Task: estimate the mBEEF result for a (110)-oriented surface of MnFe3Co (space group Imm2) (4.0 Å thick film).
Answer: net magnetic moment 2.79 μB per atom

Task: estimate the EAM (force field) result for ZrNi5Al4 (space group P4/mmm).
Answer: shear modulus (Hill average) 20.96 GPa, Young's modulus (Hill average) 58.48 GPa, elastic constant C11 92.36 GPa, elastic constant C12 90.38 GPa, elastic constant C13 93.29 GPa and elastic constant C33 114.7 GPa

Task: estimate the PBEsol result for a film with its surfaces parallel to the (100) planes of Ca3Mg2Zn2 (≈11-Å-thick layer, indices in the ordered crystal's lattice basis).
Answer: lattice constant a 4.542 Å, lattice constant b 7.411 Å, mean distance to the nearest neighbour 2.845 Å and height between the outermost atoms 9.164 Å

Q: What does rSCAN give for Sr2CaMgCl8 (space group Immm) (remark: doubtful: it includes the strain energy of another functional's geometry)?
A: The formation energy is -2.57 eV per atom.

Task: estimate the r²SCAN result for neutral Ta_Nb in Ta2NbW3 (space group Cmmm) (36 atoms per supercell, pure elements as reference).
Answer: formation energy -0.11 eV

Q: What does PBEsol give for Mn2CrGeN (space group I4/mcm) (remark: doubtful)?
A: The volume is 10.5 Å³ per atom.

Q: What does WC give for Sc5InAl2 (space group I4/mcm)?
A: The density of states within about 0.4 eV of the Fermi level is 1.119 states/eV per atom.

Task: estimate the PBEsol result for Rh4InSn6 (space group I-42m).
Answer: volume 20.7 Å³ per atom

Task: estimate the HSE06 result for a two-dimensional crystal of W3MoS4Te4 (space group Cm) (1 monolayer).
Answer: ionization potential 5.39 eV

Task: estimate the PBEsol result for a (100)-oriented surface of FeRh2Pt (space group I-4m2) (7.6 Å thick film).
Answer: net magnetic moment 0.98 μB per atom

Q: What does r²SCAN give for neutral V_O (6-fold site) in Ba3GaO5 (space group I4/mcm) (36 atoms per supercell)?
A: The mean outward shift of the defect site's first shell of neighbours is 0.286 Å and the largest shift of a host atom is 0.382 Å.

Task: estimate the PBEsol result for Ag_Ni in Ni2Cu4Al9 (space group P-3m1) (sublattice concentration 1/6).
Answer: density of states within about 0.4 eV of the Fermi level 0.238 states/eV per atom

Q: What does LDA give for a (100)-oriented surface of Nb6Mo (space group C2/m) (15.3 Å thick film)?
A: The work function is 3.72 eV.

Q: What does LDA give for a (100)-oriented surface of RhNiP (space group P4/nmm) (8.7 Å thick film) (remark: doubtful: it includes the strain energy of another functional's geometry)?
A: The surface energy is 2.17 J/m².

Q: What does TM give for Nb_Ti in TiCoAl (space group I4mm) (sublattice concentration 1/9) (remark: doubtful: it includes the strain energy of another functional's geometry)?
A: The substitution energy is 0.29 eV.

Q: What does HISS give for a (10-10)-oriented surface of RhCo (space group P-3m1) (11.3 Å thick film) (remark: doubtful)?
A: The work function is 4.42 eV.

Task: estimate the PBEsol result for a (110)-oriented surface of Co2Pt (space group I4/mmm) (5.6 Å thick film).
Answer: net magnetic moment 1.37 μB per atom

Q: What does LDA give for Pb6Sn6S8Te3Se (space group Cm) (remark: doubtful: it includes the strain energy of another functional's geometry)?
A: The energy of mixing from Pb3Sn3S4Se2 and Pb3Sn3S4Te2 in the P3m1 structure is 3.423 meV/atom.

Q: What does PBEsol give for Zr_Al in WAlO4 (space group C2/m) (sublattice concentration 1/6) (remark: doubtful: the moment doesn't fit the electron count, so bands are partly filled on this k-mesh)?
A: The net spin moment of the cell is 1.76 μB and the largest spin moment on one atom is 0.454 μB.

Task: estimate the PBEsol result for Ba3La3AsP2Se3 (space group Cm) (remark: doubtful).
Answer: mean electronic relative permittivity 9.735 and long-wavelength refractive index (mean over directions) 3.120

Task: estimate the PET-OMat-S (machine-learned potential) result for TaW6 (space group R-3).
Answer: volume 16.4 Å³ per atom

Task: estimate the MS0 result for the (010) surface of Ag2CdSiS3Se (space group Cm) (3.9 Å film).
Answer: electron affinity 3.40 eV

Q: What does r²SCAN+SOC give for neutral Ir_Zn (next to 4 Ir and 6 Zn) in SrIr5Zn7 (space group C2) (26 atoms per supercell, pure elements as reference) (remark: doubtful: it includes the strain energy of another functional's geometry)?
A: The formation energy is 1.16 eV.

Q: What does PBEsol give for neutral H_i in RuMn3S6 (space group R-3) (30 atoms per supercell, pure elements as reference) (remark: not the ground state)?
A: The formation energy is 0.43 eV.

Q: What does rMS-RPBEl give for Ti2AlC MAX phase (space group P63/mmc)?
A: The volume is 14.0 Å³ per atom.

Q: What does LDA give for Sc2PSe (space group R-3m)?
A: The density of states within about 0.4 eV of the Fermi level is 0.398 states/eV per atom.

Task: estimate the r²SCAN result for Ag2Cd2Ga2TeSe5 (space group P1).
Answer: mean electron effective mass 0.08 electron masses

Task: estimate the PET-MAD-S 1.6 (machine-learned potential) result for a (010)-oriented surface of MgPdGa (space group Pnma) (4.2 Å thick film).
Answer: surface energy 1.21 J/m²

Task: estimate the r²SCAN+SOC result for Cu substituting for Pt in B20 PtAl (space group P213) (1 in 16).
Answer: density of states within about 0.4 eV of the Fermi level 0.117 states/eV per atom

Task: estimate the PBEsol result for In_Nb in NbPt2 (space group Immm) (sublattice concentration 1/9).
Answer: density of states within about 0.4 eV of the Fermi level 0.586 states/eV per atom

Task: estimate the r²SCAN result for a neutral Ni vacancy in MoPtNi2 (space group I4/mmm) (32-atom cell).
Answer: density of states within about 0.4 eV of the Fermi level 0.803 states/eV per atom

Task: estimate the r²SCAN result for Sc2Ni6Si (space group P-3m1).
Answer: lattice constant a 5.003 Å, lattice constant c 5.316 Å, density 6.776 g/cm³, mean distance to the nearest neighbour 2.354 Å and shortest distance between two atoms 2.270 Å